Simulation summary

PbPt10GeP2 [I4/mmm] was studied in PET-OMat-S (machine-learned potential), where its bulk modulus B0 equals 181 GPa.

Zn6Rh3TaHf2 [Cmm2] was studied in PET-MAD-S 1.6 (machine-learned potential), where its bulk modulus B0 equals 128 GPa.

AgPdYMg [F-43m] was studied in PBEsol, where its E_form equals -0.5 eV per atom.

Within r2SCAN+SOC, a neutral vacancy on the Ag sublattice (V_Ag) (site 3 of 4) in SnIn2Ag5 [Pmmm] (supercell of 32 atoms) (remark: doubtful: the k-mesh, or the interpolation on it, may be too coarse) is found to have a D(E) averaged from about 0.4 eV below to about 0.4 eV above EF of 0.317 states/eV per atom.

Ir-site Ag (Ag_Ir) (site 1 of 4) in Ir9Ti2Sc [P4/mmm] (11.1% Ag-doped) was studied in PBEsol, where its D(E) averaged from about 0.4 eV below to about 0.4 eV above EF equals 0.771 states/eV per atom.

Within r²SCAN, ordered GaP0.6As0.4 [Imm2] is found to have an E_form of -0.5 eV per atom.

Within r²SCAN, a (100) slab of Ga2Ca3Ge2 [Immm] (t_film = 10.1 Å) is found to have a surface energy γ of 1.1 J/m^2.

A (11-20) slab of ordered Cd0.25Hg0.5Zn0.25S [P3m1] (t_film = 4.0 Å) was studied in r2SCAN+rVV10, where its ionization potential (IP) equals 6.0 eV.

Sn substituting for V in V3W5 [Im-3m] (1 in 12) was studied in r2SCAN+SOC, where its D(E) averaged from about 0.4 eV below to about 0.4 eV above EF equals 0.641 states/eV per atom.

Within PET-MAD-S 1.6 (machine-learned potential), ordered CsAuI0.75Br2.25 [Amm2] is found to have a cell volume per atom of 37 Å³/atom.

Within PBEsol, a neutral Sn antisite on the Sc site (Sn_Sc) in Sn2Al3CoSc3 [P31m] (supercell of 27 atoms) is found to have a D(E) averaged from about 0.4 eV below to about 0.4 eV above EF of 0.451 states/eV per atom.

Ni9PtCo2 [P4/mmm] was studied in PBEsol+DMFT, where its maximum PM-phase persistent d-shell moment equals 1.400 Bohr magnetons and its maximum short-time (τ = 0) d-shell moment equals 1.790 Bohr magnetons.